DFT results

crystal & symmetry & theory & result \\
\hline
monoclinic NaLi$_{5}$Cl$_{6}$ & C2/m & r2SCAN & mean atomic volume 18 A^3/atom \\
hexagonal Sc$_{6}$CoIn$_{2}$ & P-62m & r2SCAN & enthalpy of formation -0.4 eV per atom \\
TbRu2CP & Cmcm, orthorhombic & r2SCAN & density of states at the Fermi level 0.30 per eV per atom \\
Pr2(C2O4)(HPO3)2·4H2O & P-1 & r2SCAN & elastic constant C$_{11}$ 104 GPa; elastic constant C$_{12}$ 21.3 GPa; elastic constant C$_{13}$ 23.6 GPa; elastic constant C$_{22}$ 107 GPa; elastic constant C$_{23}$ 28.0 GPa; elastic constant C$_{33}$ 54.2 GPa \\
PdRhVS4 & Imma & r2SCAN & magnetisation μ$_{0M}$ 0.15 T; spin polarization ratio at the Fermi level -4 % \\
tetragonal Sr$_{4}$SCl$_{6}$ & P4$_{2}$/nmc & r²SCAN+rVV10 & conduction-band effective mass 0.44 mₑ \\
tetragonal NbPd$_{6}$Ga & P4/mmm & r2SCAN & Re ε$_{r}$ at 633 nm wavelength 8.5; imaginary part of the relative permittivity at 633 nm 34 \\
LaInF6 & Fm-3m & r²SCAN shifted to the HSE06 gap & E$_{onset}$ (direct absorption, α = 10/μm) 8.95 eV; direct-transition absorption coefficient α(589 nm) 0.00 per μm; theoretical maximum power conversion efficiency of a 0.5 μm thick solar cell from direct absorption 0.0 % \\
monoclinic C$_{18}$H$_{16}$FNO$_{2}$ & P2$_{1}$ & r²SCAN+rVV10 shifted to the HSE06 gap & long-wavelength limit of the optical refractive index n$_{∞}$ 1.79; electronic contribution to the dielectric constant 3.21; optical constant n at 589 nm 1.86; optical anisotropy Δn in the long-wavelength limit 0.414; birefringence value (Δn) at λ = 589 nm 0.486; Abbe's number 16 \\
orthorhombic Y$_{3}$AsSe$_{2}$ & Immm & r2SCAN & Fermi-level DOS projected onto Y 4d orbitals (per eV per Y atom) 0.67; Fermi-level DOS projected onto As 4s orbitals (per eV per As atom) 0.004; Fermi-level DOS projected onto As 4p orbitals (per eV per As atom) 0.075; Fermi-level DOS projected onto Se 4p orbitals (per eV per Se atom) 0.071 \\
cubic Li$_{6}$RuH$_{8}$ & Fm-3m & r2SCAN & average Bader charge of Li 0.88 e; average Bader charge of Ru 0.06 e; average Bader charge of H -0.66 e \\
hexagonal Hf$_{4}$GaC$_{2}$As & P-6m2 & r2SCAN & lightness (L*) 72; CIELAB a* 2; CIELAB b* 4; C* (CIELAB color) 4 \\